DFT results

DFT (PBEsol) run on RuCo3Si8 [Fmmm], gold on the cobalt site (site 2 of 2), 1 in 6 finished: average DOS within approximately ±0.4 eV of the Fermi level = 0.355 states/eV per atom
DD-r2SCANH run on tetragonal Pb3O4, iron on the lead site (3-fold site), 1 in 12 (remark: doubtful) finished: theoretical max. energy gap near E_F = 1.902 eV; vs experimental value: undoped Pb3O4 (red lead, P42/mbc): band gap 2.25 eV
HSE06 hybrid DFT run on ZrAgZn2 [P4/mmm], Na substituting for Zr, 1 in 8 (remark: doubtful: it includes the strain energy of another functional's geometry) finished: substitution energy E_sub = 1.50 eV
PET-OMat-S (machine-learned potential) run on MnCo2Sn [Fm-3m], zinc on the cobalt site, 1 in 16 finished: substitution energy E_sub = 0.86 eV
HSE06 hybrid DFT run on RuPd2NiGe2 [P42/nmc], (100) surface, 7.3 Å film finished: average DOS within approximately ±0.2 eV of the Fermi level = 0.299 states/eV per atom
DFT-LDA run on ZnPbTi4N2 [P-6m2] finished: average DOS within approximately ±0.4 eV of the Fermi level = 0.558 states/eV per atom
HSE12 run on thortveitite-type Co2P2O7, (110) face, 5.0 Å film finished: magnetization M = 0.55 Bohr magnetons per atom
r2SCAN+rVV10 run on CaPdAuGa2 [P4/nmm], (100) face, 6.3 Å film finished: surface energy σ = 1.22 J m-2
HSE06 hybrid DFT run on Sc4AuSeS2 [P2/m], neutral gold vacancy, 32-atom cell finished: average DOS within approximately ±0.4 eV of the Fermi level = 0.448 states/eV per atom
DFT (PBEsol) run on Rb2PdH4 [P42/mnm] finished: single-crystal elastic constant C44 = 5.61 GPa, Poisson's ratio (Voigt–Reuss–Hill average) = 0.304, longitudinal acoustic velocity (polycrystalline average) = 2.684 km/s, shear sound speed (polycrystalline) = 1.425 km/s, elastic-constant Debye temperature T_D = 173.8 K
r2SCAN+rVV10 run on W6As11Br [Cm] finished: average DOS within approximately ±0.4 eV of the Fermi level = 0.450 states/eV per atom
DFT-LDA run on MoCu [P4/mmm], (110) surface, 7.2 Å film finished: surface energy σ = 2.63 J m-2
DFT (PBEsol) run on BaIrP [Cmce], (001) face, 15.4 Å film finished: surface energy σ = 1.51 J m-2
HSE06 hybrid DFT run on La2Pd6B [P-3m1], (0001) face, 15.9 Å film (remark: doubtful: it includes the strain energy of another functional's geometry) finished: surface energy σ = 0.87 J m-2
TPSS run on Nb3MoN4 [P-6m2] finished: average DOS within approximately ±0.4 eV of the Fermi level = 0.331 states/eV per atom
DFT (PBEsol) run on Cs2CuAuI6 [I4/mmm], (100) face, 12.1 Å film finished: electron affinity χ = 5.08 eV